First-principles data

r2SCAN gives V₂RhIr₃ (Cmmm, no. 65) a product of resistivity and electron mean free path along the least favourable axis of 13.6 ×10⁻¹⁶ Ω m² and a spin polarization of the current of 9 %.

r2SCAN predicts that CeCu₄Al (Cmmm, no. 65) has a product of resistivity and electron mean free path along the least favourable axis of 16.4 ×10⁻¹⁶ Ω m².

r2SCAN predicts that Y₃RhIr₂ (P4/mmm, no. 123) has a product of resistivity and electron mean free path along the least favourable axis of 23.9 ×10⁻¹⁶ Ω m² and a spin polarization of the current of 9 %.

r2SCAN gives ErZnAl (P6₃/mmc, no. 194) a product of resistivity and electron mean free path along the least favourable axis of 13.7 ×10⁻¹⁶ Ω m².

r2SCAN gives Zr₃Ir₂PdZnGa₂ (Amm2, no. 38) a product of resistivity and electron mean free path along the least favourable axis of 37.9 ×10⁻¹⁶ Ω m².

r2SCAN+rVV10 gives Ge3AsTe4 (Imm2) a product of resistivity and electron mean free path along the least favourable axis of 22.2 ×10⁻¹⁶ Ω m².

r2SCAN predicts that ThCo₂Si₂ (I4/mmm, no. 139) has a product of resistivity and electron mean free path along the least favourable axis of 15.7 ×10⁻¹⁶ Ω m² and a spin polarization of the current of 25 %.

r2SCAN predicts that LaFeSi₂ (Cmcm, no. 63) has a product of resistivity and electron mean free path along the least favourable axis of 49.5 ×10⁻¹⁶ Ω m².

r2SCAN gives CaMg₂Pd₂Ge₂ (R3̄m, no. 166) a product of resistivity and electron mean free path along the least favourable axis of 63.1 ×10⁻¹⁶ Ω m².

r2SCAN+rVV10 predicts that SrCa₂YSe₄ (P2/m, no. 10) has a product of resistivity and electron mean free path along the least favourable axis of 34.5 ×10⁻¹⁶ Ω m².

r2SCAN gives Ba₂Pt₃IrO₁₂ (C2/m, no. 12) a product of resistivity and electron mean free path along the least favourable axis of 190 ×10⁻¹⁶ Ω m² and a spin polarization of the current of 17 %.

r2SCAN gives Zr₂TiNiPd₃As₄ (Pm, no. 6) a product of resistivity and electron mean free path along the least favourable axis of 134 ×10⁻¹⁶ Ω m².